Calculated properties

Si vacancy with added H near the interface of nitrided SiO2 on 4H-SiC(11-20), d = 2.2 Å into 4H-SiC from interface 1 / r2SCAN (remark: one site in one model; a broken-symmetry spin state; the same calculation in HSE06 missed its lab check) / E(0/-1) − EV in terms of the 4H-SiC valence band edge: 1.01 eV
V_O near the Al2O3/Si(001) interface, 2.8 Å into the amorphous Al2O3 from interface 1, the upper (001) face of Si against Al2O3, total charge 0, reaction: the O vacancy + H2 → 2 H on its cations / r²SCAN+rVV10 (remark: one path at one site in one model; not checked against measurements) / activation barrier in the forward direction: 0.71 eV / backward barrier: 1.85 eV / reaction energy: -1.14 eV
H3O⁺-assisted hydrolysis of Si(OH)3–CH3 (a cluster mimicking low-k organosilica) at the Si–C bond in water, 2 further explicit H2O molecules, [etchant] 1 M, other than the lowest path found, dissociative pathway / LC-ωPBE-D3(BJ)/SMD//B3LYP-D4 (remark: this method missed its lab check; probably too high, as the hydronium must stay beside the bond) / ΔG‡(25 °C, largest rise from reactants or any earlier minimum): 171.4 kJ/mol
adsorbed CH3CH2CH2C → adsorbed CH3CH2CHC + adsorbed H on η2-CuAl(001) with Al/Cu termination, lattice axes labelled so that b < c < a / r²SCAN+rVV10//rev-vdW-DF2 (remark: not checked against measurements) / reaction energy with each species adsorbed separately: 0.59 eV
amorphous oxide of In and Ga in the atomic ratio 2:1, hydroxyl's H at an O vacancy holding two H (charge +2) / LAK on r²SCAN geometries (remark: such values missed their lab check, which had only other elements; a learned potential made the glass; some sites include a lasting rearrangement of the glass) / mean abs(C_Q) for ²H over 8 sites: 0.211 MHz / unsigned quadrupolar coupling C_Q of the ²H nucleus, lowest value among 8 sites: 0.138 MHz / maximum magnitude of the ²H quadrupolar coupling constant C_Q over 8 sites: 0.303 MHz / variability (1 SD) in the magnitude of the ²H QCC (C_Q) across 8 sites: 0.064 MHz
Co substituting for Cu at the coincidence interface of Al-terminated θ-CuAl2(001) with Ti(0001), solute on the most compressed Cu site, 1 solute per 1.08 nm², 3:15 surface-cell match, 15° rotation, Ti strained 0.1% and -3.6% / r2SCAN (remark: not checked against measurements; an idealized interface, with no sites tried inside the Ti; the partner has distorted; the host has moments that may be an artifact; the interface was relaxed in a higher electronic state) / solute segregation energy, referenced to a substitutional site in bulk CuAl2 (negative values favour segregation): -0.09 eV
α-cristobalite SiO2(101) with 4.9 single silanols per nm², band of the bend of OH bonded to Hf and Si (one mode per cell) at the reacting site after the step O-HfCl3* + MeOH → O-HfCl2(OMe)* + HCl (earlier: HfCl4 binds at O-H and loses Cl as HCl), 1.6 nm² cell / r²SCAN+rVV10 (remark: such values missed their lab check in r2SCAN+rVV10; the product may have lower forms) / harmonic vibrational wavenumber ν̃: 1058 1/cm
fluorinated α-Al2O3 (0001) surface with an F coverage of 15.3 nm⁻², ligand transfer F* + SiH2Cl2 → Cl* + SiH2FCl, which hands Cl to a top Al atom (originally bonded to 3 O and 3 F), in-plane supercell area: 1.37 nm2 / RPBE//r²SCAN+rVV10 (remark: not checked against measurements; a surface atom is also pulled from its site) / reaction energy to the adsorbed products, referenced to the separated reactants, excluding desorption: 1.68 eV